Simulation summary

Within r²SCAN+rVV10, Nb2WSe2S4 [Cm] is found to have a logarithmic volume derivative of the magnetic moment of 5.92 and a K of 38.9 GPa.
U2S3I2 [C2/m] was studied in r²SCAN+rVV10, where its net spin moment equals 0.57 Bohr magnetons per atom.
Pa6CCl15 [I4mm] was studied in r²SCAN+rVV10, where its ΔHf equals -1.98 eV/atom.
Within DFT (r2SCAN), YIr4Ge6 [I-42m] is found to have a per-atom electron population of the occupied Y(4d) states of 2.0, an occupied Y 4d band center relative to the Fermi level of -3.87 eV, a per-atom electron population of the occupied Ir(5d) states of 8.0, an occupied Ir 5d band center relative to the Fermi level of -4.09 eV, a per-atom electron population of the occupied Ge(4s) states of 1.4 and an occupied Ge 4s band center relative to the Fermi level of -9.73 eV.
BaNi6P2 [P4/mmm] was studied in DFT (r2SCAN), where its per-atom electron population of the occupied Ba(5p) states equals 6.0, its occupied Ba 5p band center relative to the Fermi level equals -13.79 eV, its per-atom electron population of the occupied Ni(3d) states equals 8.9, its occupied Ni 3d band center relative to the Fermi level equals -2.03 eV, its per-atom electron population of the occupied P(3p) states equals 4.1 and its occupied P 3p band center relative to the Fermi level equals -4.22 eV.
LiCuMn2O6 [Cm] was studied in r²SCAN+U, where its electron effective mass m* equals 1.80 m_0.
Sc2Rh [Fddd] was studied in DFT (r2SCAN), where its magnetization equals 0.063 T and its spin polarization P at the Fermi energy equals -7 %.
Ni6PtCu5 [Immm] was studied in DFT (r2SCAN), where its electronic density of states N(EF) with SO coupling equals 0.86 per eV per atom and its SOC-corrected cohesive energy equals 4.30 eV/atom.
SrLaSn6 [P4/mmm] was studied in DFT (r2SCAN), where its electronic density of states N(EF) with SO coupling equals 0.52 per eV per atom.
Ra2InNbO6 [Fm-3m] was studied in DFT (r2SCAN), where its ΔHf equals -2.82 eV/atom.
Within DFT (r2SCAN), Yb4Ru7Sb6 [Im-3m] is found to have a Bader partial charge averaged over Yb sites of 1.48 e, a Bader partial charge averaged over Ru sites of -0.59 e and a Bader partial charge averaged over Sb sites of -0.30 e.
HfRuRh2B [P4/mmm] was studied in DFT (r2SCAN), where its volume-specific absorption cross-section σ_abs/V of a small sphere in H₂O (400–700 nm) equals 7.2 μm²/μm³ and its volume-specific absorption cross-section σ_abs/V of a small sphere in H₂O (700–1350 nm) equals 3.8 μm²/μm³.